crystal, symmetry, case, functional, remark, result, measured
(100) orthorhombic lanthanum indate surface, No. 62, "terminated by 2 O, with LaO beneath, from the bulk band edges", HSE06, -, IP 6.68 eV, -
hexagonal boron nitride, -, (Mg(B) + Mg(B)) complex, PBE0, Mg_B–Mg_B(+2) can rearrange into a lower defect; the host may rearrange around Mg_B–Mg_B(+2); the host may rearrange around Mg_B–Mg_B(+1); Mg_B–Mg_B can rearrange into a lower defect, (+/2+) charge transition level above the VBM 0.40 eV, -
zinc-blende InP, F-43m, Na on In's site, DD-RSH-CAM, further charges may be stable, "PL FWHM (300 K, electron capture, initial charge -1) 0.27 eV", -
silicon carbide (SiC), -, "O(i) diffusion, 3C, q = 0", CCSD(T) embedded in RPA+, "r2SCAN's barrier changed by +0.33 eV from the smaller supercell to the larger, so it may not be converged in the cell's size; r2SCAN's value in the smaller cell, where this and the later corrections are taken, differs from the larger cell's by 0.26 eV; this method missed its lab check", migration energy Em for 3D transport 2.90 eV, -
2H-tin disulfide, No. 164, -, r2SCAN+rVV10, -, V/N 23.1 Å3/atom, -
lithium hafnate (Li2HfO3), No. 15, Nb(Hf) defect, DD-RSH-CAM, -, (0/+) charge transition level above the VBM 4.90 eV; (0/+) charge transition level below the CBM 2.78 eV; (-/0) charge transition level above the VBM 5.69 eV; (-/0) charge transition level below the CBM 1.98 eV; (2-/-) charge transition level above the VBM 6.38 eV; (2-/-) charge transition level below the CBM 1.30 eV, -
Sc5AsS4, Immm, "(011) surface, ending in half a plane of Sc over S, Sc, S, Sc and As", r2SCAN, -, surface energy 0.95 J m⁻², -
(10-10) HfCo6Ge6 surface, No. 191, "terminated by a half layer of Ge, with 4 Co beneath and, on the other side, terminated by a half layer of Ge, with HfCo2Ge2 beneath", r2SCAN, -, surface energy averaged over both terminations 1.72 J m⁻²; isotropic part of the mean tensile surface stress 1.9 N/m, -
hcp nickel, -, "v(Ni)⁰ defect, Ni-rich", r2SCAN, -, unrelaxed formation energy E_f 1.43 eV; total magnetic moment change ΔM -0.3 μ_B, -
Ga2TeS4, No. 87, "v(S) defect, Δμ at the growth limit of lowest defect ΔHf", r2SCAN+rVV10 with HSE06 band edges, -, formation energy at the VBM for charge state -4 11.07 eV, -
(100) NaCl-type barium oxide surface, -, "BaO-terminated, with BaO beneath, from the bulk band edges", HSE06, -, IP 3.69 eV, BaO (Fm-3m): ionisation energy 5 eV (photoemission threshold)
Al17O21N3, No. 1, "v(Al) defect, lattice site 1a (0.0 1.0 0.51), growth environment most favourable for its incorporation", r2SCAN with HSE06 band edges, further charges may be stable, defect formation enthalpy with the Fermi energy at midgap 3.37 eV, -